intermetallic Li₄IrPdPt₂ (P-6m2, #187) was studied in r2SCAN+rVV10, where its spin polarization of the current (negative for minority spin) equals 0.0 %, its rms Fermi velocity equals 7.61 10⁵ m/s, its min. plasma freq. over all directions equals 1.13 eV, its resistivity scaling figure of merit ρ0 × λ equals 10.0 10⁻¹⁶ Ω m², its ρλ along the best axis equals 6.8 10⁻¹⁶ Ω m² and its resistivity × electron MFP, worst axis equals 144.7 10⁻¹⁶ Ω m².